DFT results

compound  space group  case  theory  remark  result
In-Zn-O in the amorphous phase (In:Zn at. ratio 1:3)  -  O atom (bonded to 1 In and 3 Zn; to 1 In and 4 Zn without the defect; 2.96 Å from the defect) at interstitial H (charge -1; as a hydroxyl; nearest metals Zn at 2.2 Å, Zn at 2.3 Å, In at 2.5 Å, In at 2.6 Å and In at 2.6 Å)  r²SCAN  not checked against measurements; a learned potential made the glass; it may ionize in a larger cell; metals trap two of the electrons, and in HSE06 such forms are almost never as stable as charge +1; includes a lasting rearrangement of the glass; without the cell's charged background, about 0.2 eV higher per unit of positive charge; with the core hole its sign may differ  initial-state oxygen 1s core-electron binding energy minus its mean value in the film without defects -0.12 eV; change in the atom's initial-state O 1s binding energy on introducing the defect -0.04 eV
amorphous mixed oxide of indium, gallium and zinc in the atomic proportions 2:3:1  -  Zn atom (bonded to 3 O and 1 H; to 4 O without the defect; 1.70 Å from the defect) at an O vacancy holding two H (charge 0; as two H on metals; the missing O was bonded to 1 In and 2 Ga; nearest metals Ga at 1.8 Å, In at 2.1 Å, Ga at 2.5 Å, Zn at 3.3 Å and Ga at 3.4 Å)  LAK on r2SCAN geometries  such values missed their lab check; a learned potential made the glass  ⁶⁷Zn quadrupole coupling C_Q (eQV_zz/h) 19.7 MHz
surface step MoCl* + H* → Mo* + HCl* over Si-terminated Mo3Si(110)  -  -  harmonic transition-state theory on rev-vdW-DF2  this method missed its lab check on barriers  common logarithm of the rate constant of the forward reaction in s⁻¹ per site, at 200 °C and unit coverages -5.5; common logarithm of the rate constant of the forward reaction in s⁻¹ per site, at 300 °C and unit coverages -2.1; common logarithm of the rate constant of the forward reaction in s⁻¹ per site, at 400 °C and unit coverages 0.3; log10 of the reverse rate constant in s⁻¹ at 300 °C, per site at unit coverages 12.6
H diffusion toward the bulk at the Ru(0001) surface  -  1.7 H atoms/nm², from its most stable site up to 2.15 Å deep to that 2.15 to 4.3 Å deep  r2SCAN+rVV10 on rescaled rev-vdW-DF2 geometries  -  overall barrier height excluding zero-point energy 0.63 eV
ZnO (zinc monoxide)  -  vacancy–N defect pair (Va_O–N_O), charge +2, spin 1/2, about Cs symmetry, nucleus: O with 4 Zn at 1.94 to 1.97 Å, 3.29 Å from the atom with the most spin, mean of 2 alike  DD-PBE0 on HSE06 geometries  -  a_iso(¹⁷O) -0.29 MHz; anisotropic ¹⁷O hyperfine coupling constant b (A∥ = a + 2b) -2.18 MHz; quadrupolar coupling constant χ of oxygen-17 0.33 MHz; spin density integrated over the atom's Voronoi cell 0.010 electrons
Si(100)-(2×1), with one Cl on each dimer atom  -  etch step (*Si)2(*SiCl)Si• + ClF3(g) → (*Si)2(*SiCl)SiF + ClF2(g) (the dangling bond taking F from ClF3), 1.18 nm² cell  RPBE//r2SCAN+rVV10  not checked against measurements; other bonds change too  reaction energy before product desorption (relative to isolated reactants) -5.16 eV
cubic Ir (iridium)  Fm-3m  (310) face, 15.8 Å slab, with a stepped cut in a cell of 7.19 × 7.19 Å at 115°, for the outermost Ir atom  r²SCAN  -  q_Bader -0.10 e; nearest-neighbor Ir-Ir distance 2.559 angstrom
orthorhombic IrSi (iridium monosilicide)  Pnma  H interstitial (H_i), most stable site, H taken from H2 gas  PBEsol on rescaled r2SCAN geometries  not checked against measurements  energy of solution ΔE_sol (ZPE not included) 0.44 eV; energy of solution corrected for zero-point vibrations using r2SCAN frequencies 0.43 eV
gaseous Zr(NMe2)2  -  name: bis(dimethylamido)zirconium  ωB97X-D3(BJ)  a ground state's spin is unsure  Zr–N distance (center to ligand) 2.003 angstrom; ∠N–Zr–N 124 deg
gaseous SbBr  -  name: antimony monobromide  B2GP-PLYP-D3(BJ)//ωB97X-D3(BJ)  not checked against measurements  vertical ionization energy 8.22 eV; adiabatic ionization energy 8.18 eV; vertical EA 1.38 eV; EA (adiabatic) 1.53 eV; negative-ion vertical detachment energy 1.57 eV
amorphous mixed oxide of indium, gallium and zinc in the atomic proportions 2:1:1  -  In atom (bonded to 4 O at 2.01 to 2.12 Å), defect-free, quenched sample 7  LAK on r2SCAN geometries  such values missed their lab check, which had only other elements; a learned potential made the glass  C_Q(¹¹⁵In) -256 MHz
cubic TiN (titanium(III) nitride)  Fm-3m  substrate-free layer, 1.1 nm thick, parallel to the (111) plane, 9 atomic layers, both faces Ti-terminated, 300 K, current along [10-1]  RPBE on rescaled r2SCAN geometries  not checked against measurements  width-normalized ballistic conductance 9.59 G₀/nm; ballistic conductance per unit cross-sectional area 0.669 ×10¹⁵ S/m²; ratio of ballistic conductance per cross-sectional area to that of the bulk 0.544; electrical conductivity normalized to the bulk value for the same constant relaxation time 0.201; ratio of majority-spin to total ballistic conductance 46 %
pyridine adsorbed on bare Si0.5Ge0.5(100), with buckled dimers (p(2×2))  -  coverage 0.82 per nm², intact  HSE06-D3//r2SCAN+rVV10  the same calculation in r2SCAN+rVV10 missed its lab check; one random arrangement of the alloy  ΔE_ads (negative means binding) -1.98 eV
amorphous mixed oxide of indium, gallium and zinc in the atomic proportions 1:3:2  -  O atom (bonded to 1 In, 1 Ga and 1 Zn; 3.81 Å from the defect) at interstitial H (charge -1; as a hydroxyl; nearest metals Ga at 2.4 Å, In at 2.7 Å, In at 2.8 Å, Ga at 3.1 Å and Zn at 3.4 Å)  r²SCAN  not checked against measurements; a learned potential made the glass; metals trap two of the electrons, and in HSE06 such forms are almost never as stable as charge +1; without the cell's charged background, about 0.2 eV higher per unit of positive charge; with the core hole its sign may differ  initial-state oxygen 1s core-electron binding energy minus its mean value in the film without defects -0.35 eV; change in the atom's initial-state O 1s binding energy on introducing the defect 0.10 eV
one Na atom on free-standing graphene with a six-atom hole (one ring) whose 6 rim atoms each carry one H  -  -  RPBE on r2SCAN+rVV10 geometries  not checked against measurements  through-plane migration barrier across the sheet from the landing site 0.91 eV
amorphous In-Ga oxide (In:Ga = 3:1)  -  Ga atom (with a share of the trapped electrons; neighbours O at 1.84, 1.87 and 1.89 Å; nearest metal In at 2.83 Å; 1.77 Å from the defect) at an O vacancy (charge 0; the missing O was bonded to 2 In and 2 Ga; nearest metals Ga at 1.8 Å, In at 1.9 Å, Ga at 2.2 Å, In at 2.7 Å and Ga at 3.3 Å)  HSE06 on r2SCAN geometries  such values missed their lab check; a learned potential made the glass; it may ionize in a larger cell  NQCC C_Q for Ga-71 -10.6 MHz; asymmetry parameter of the nuclear quadrupole interaction 0.84
CF4_ads on copper (111)  -  -  r2SCAN+rVV10//rev-vdW-DF2  the same calculation in rev-vdW-DF2 missed its lab check on binding energies  harmonic ΔG_ads at 200 °C, 10 Pa 0.84 eV; harmonic ΔG_ads at 300 °C, 10 Pa 1.04 eV; harmonic ΔG_ads at 400 °C, 10 Pa 1.24 eV
clean Si0.75Ge0.25(001)-2×1  -  band of the Si-H stretch of SiH bonded to two Cl and Si (one mode per cell) at the reacting site after the step SiH2Cl2(g) → SiHCl2* + H* (at the two atoms of one dimer (bare Si and bare Si)), 2.4 nm² cell  GGA-PBEsol  the product may have lower forms  mean bond distance of the stretching bonds 1.496 angstrom
zinc-blende GaAs  F-43m  Mn on Ga's site, charge -1, 5 unpaired electrons, no free-carrier scattering, 1e20 defects/cm³  PBEsol (partly with r2SCAN force constants) + T-matrix and Boltzmann transport  the same calculation in r2SCAN missed its lab check on dopants that give free carriers; the defect's scattering is probably a little low; leaves out scattering by the defect's spin or reorientation  defect contribution to the mean phonon scattering rate at 0.5 THz 0.038 ns⁻¹; defect contribution to the mean phonon scattering rate at 1 THz 0.88 ns⁻¹; defect contribution to the mean phonon scattering rate at 1.5 THz 13 ns⁻¹; defect contribution to the mean phonon scattering rate at 2 THz 47 ns⁻¹; defect contribution to the mean phonon scattering rate at 3 THz 35 ns⁻¹; defect contribution to the mean phonon scattering rate at 4 THz 3.9 ns⁻¹
aqueous [MnCl3(OH)]²⁻  -  tetrahedral, sextet  ωB97M-V/SMD//B3LYP-D4 with no outer waters  -  IAO partial charge of Mn 1.28 e; IAO atomic charge averaged over the Cl ligands -0.82 e; IAO charge on the hydroxide ligand -0.81 e; maximum hydrogen IAO charge 0.365 e; spin population ρs(Mn) 4.74
oxidative addition of NH3 to Ir(acac)(CO) to form IrH(acac)(NH2)(CO) in the gas phase  -  acac: acetylacetonate  PW6B95-D3(BJ)//ωB97X-D3(BJ)  the same calculation in ωB97M-V missed its lab check on transition metals' reaction enthalpies; a species has a lower, rearranged form  ΔH_rxn at 298 K -119.9 kJ mol⁻¹
Al(N(CH3)2)2F adsorbed on a (110)-oriented, aluminum-terminated Al3Ta substrate  -  -  rev-vdW-DF2  -  d_min(Al–Ta), adsorbate Al to surface Ta 2.69 angstrom; nearest-neighbour distance from adsorbate Al to surface Al 2.71 angstrom; d_min(N–Al), adsorbate N to surface Al 2.11 angstrom; d_min(F–Al), adsorbate F to surface Al 1.93 angstrom; max. Al-N bond length (adsorbate) 1.97 angstrom; r(C–N) within the adsorbate 1.48 angstrom
one Ta atom adsorbed on the bare (0001) surface of α-Al2O3  -  unreacted with the surface  GGA-PBEsol  the same calculation in r2SCAN+rVV10 missed its lab check  adatom binding energy Eb, free-atom reference (positive = bound) 4.06 eV
Zn-Hf co-doped wurtzite AlN with 8.33% Zn and 8.33% Hf on the cation sites  -  (0001) film at +3% biaxial strain, one quasi-random Al40Zn4Hf4N48 cell, single domain  r2SCAN+rVV10  not checked against measurements  elastic constant C11 318 GPa; elastic constant C12 108 GPa; elastic constant C13 113 GPa; elastic constant C33 239 GPa; elastic constant C44 119 GPa
amorphous InGaZnO4 (cooled at 270 K/ps)  -  O atom (bonded to 2 Ga and 1 Zn; 2.28 Å from the defect) at an O vacancy (charge +2; the missing O was bonded to 1 In, 1 Ga and 1 Zn; nearest metals Ga at 1.7 Å, Zn at 2.4 Å, In at 2.9 Å, Zn at 3.1 Å and In at 3.6 Å)  LAK on r2SCAN geometries  such values missed their lab check; a learned potential made the glass; the structure isn't a minimum in HSE06  ¹⁷O quadrupolar coupling constant C_Q -6.01 MHz
the gas-phase dissociative ionization e⁻ + GaMe2(NCO) → GaMe(NCO)⁺ + CH3 + 2 e⁻  -  -  B2GP-PLYP-D3(BJ)//ωB97X-D3(BJ)  not checked against measurements  thermodynamic energy threshold E_thr at 0 K 10.06 eV
hexagonal La-Au-In compound LaAuIn  P-62m  r2SCAN structure  HSE06 + Boltzmann transport with a constant mean free path  not checked against measurements  orbital magnetoresistance with the field perpendicular to the current (three-axis average, field × mean free path = 100 T nm) 0.56 %; orbital magnetoresistance with the field perpendicular to the current (three-axis average, field × mean free path = 1000 T nm) 25 %; longitudinal orbital MR (three-axis average, field × mean free path = 100 T nm) 0.19 %; longitudinal orbital MR (three-axis average, field × mean free path = 1000 T nm) 7.5 %
a-SiO2 (4.1 OH/nm²)  -  reaction O-H* + HfCp(NMe2)3 → O-Hf(C5H5)(NMe2)2* + HNMe2 (HfCp(NMe2)3 = (cyclopentadienyl)tris(dimethylamido)hafnium) at a full inhibitor layer of bis(dimethylamino)dimethylsilane (bound by SiMe2(NMe2)2 + H* → SiC4H12N* + C2H7N; 2.1 per nm²), 1.45 nm² cell  r2SCAN+rVV10  not checked against measurements; an unconfirmed saddle; one patch of a glass that a learned potential made; the slab has a lower form  ETS relative to the separated reactants -0.30 eV; activation energy from the adsorbed state 0.50 eV; TS energy on the inhibited surface relative to that on the uninhibited surface, each at its best site 1.30 eV
breaking of the Al-N bond in [Al(OH)3-NH2]⁻ (a model cluster for AlN under alkaline conditions) by HCl in aqueous solution  -  3 further explicit waters, etchant at 1 mol/L, its parts already together, a path on which the metal first binds the new group  PBE0-D3(BJ)/SMD//B3LYP-D4  this method missed its lab check; includes the metal's uptake of water; the metal may hold too few waters  Gibbs energy change ΔG for forming the prereaction complex from the separated reactants at 25 °C -110.8 kJ mol⁻¹; ΔG‡(TS1) vs. separated reactants (Al–Cl formation, 25 °C) -97.8 kJ mol⁻¹; ΔG(separated reactants → intermediate) at 25 °C, with the bond still intact and a new ligand other than water on the metal -104.1 kJ mol⁻¹; ΔG_TS2 relative to the free reactants (Al-N breaking, T = 25 °C) -65.5 kJ mol⁻¹; relative Gibbs energy of the post-reaction complex (25 °C, separated reactants as zero) -89.1 kJ mol⁻¹
HCOOH adsorbate on the clean (111) surface of rhodium  -  coverage 1.01 per nm², intact  r2SCAN+rVV10  at best metastable, as a reacted form is lower in r2SCAN+rVV10  slab deformation energy 0.06 eV; molecular deformation energy on adsorption 0.12 eV; interaction energy of the deformed adsorbate and surface -1.11 eV; nonlocal dispersion component of E_ads -0.26 eV; ΔZPVE upon adsorption 0.00 eV; highest harmonic vibrational frequency of the adsorbate 3090 cm⁻¹
gas-phase dissociation WOCl4(NHMe2)⁺ (in loosely held pieces) → WOCl4 + HNMe2⁺  -  -  ωB97M-V//ωB97X-D3(BJ)  not checked against measurements  reaction energy for dissociation at 0 K 0.48 eV
gas-phase C2H4⁺ formation via e⁻ + Pt(C2H4)(CO)3 → Pt(CO)3 + C2H4⁺ + 2e⁻  -  -  B2GP-PLYP-D3(BJ)//ωB97X-D3(BJ)  not checked against measurements  thermodynamic energy threshold E_thr at 0 K 10.73 eV